Simulation summary

an O vacancy near the interface of orthorhombic Hf0.5Zr0.5O2(100) on amorphous SiO2, 5.7 Å into the orthorhombic Hf0.5Zr0.5O2 from interface 2, at a site bonded to 2 Hf + 1 Zr; r²SCAN (remark: one site in one model; shallow levels aren't counted; the defect moves or rebonds away from this site); thermodynamically stable charge state at E_F = E_VBM of orthorhombic Hf0.5Zr0.5O2 2 e; stable charge state with the Fermi level at the CBM of orthorhombic Hf0.5Zr0.5O2 -2 e